Calculated properties

Task: estimate the PBEsol result for Mg₃Pb₃Se₂Te₄ (P3m1).
Answer: direction-averaged hole mass mh (harmonic mean) 0.695 m0

Task: estimate the HSE06 result for CmPt₂ (Fd3̄m) (at p = 3 GPa).
Answer: computed VBM–CBM gap 0.0 eV

Q: What does r²SCAN+rVV10 give for Zr₃Si₅C₆Ge₂ (P3m1)?
A: The average volume per atom is 14 Å3/atom.

Q: What does OFR2 give for Hf₂MoIn (P4/mmm)?
A: The ΔHf is -0.3 eV atom⁻¹.